trigonal Mo5HfCN5 [#156] (-1.5% biaxial strain in the (11-20) plane) was studied in DFT (PBEsol), where its electronic density of states near the Fermi level (within about 0.4 eV) equals 0.389 states/eV per atom, its total energy per atom referenced to zero strain equals 10.88 meV atom⁻¹ and its average in-plane stress (tensile positive) equals -11.54 GPa. Within AM05, W4Cr [R-3m] is found to have an electronic density of states near the Fermi level (within about 0.2 eV) of 0.547 states/eV per atom. Within DFT (PBE), trigonal ZnBeSeTe [#156] is found to have a volume per atom of 23.3 Å3/atom. rhombohedral HfZrPb2O6 [#160] was studied in MACE-MPA-0 (machine-learned potential) (remark: without LO-TO splitting), where its top zone-centre optical mode equals 755 cm-1. tetragonal Sn2CuSbBr8 [#99] was studied in SCAN, where its computed band-gap energy equals 0.50 eV. 2H-WSSe [#186] (+2% biaxial strain in the (0001) plane) was studied in optB88-vdW, where its volume per atom equals 20.3 Å3/atom. Within DFT (PBEsol), monoclinic Zn6SeTe5 [#8] is found to have a volume per atom of 27.0 Å3/atom. monoclinic Sn2Ge2SSe3 [#6] (-1.5% biaxial strain in the (001) plane) was studied in r2SCAN+rVV10, where its computed band-gap energy equals 0.73 eV.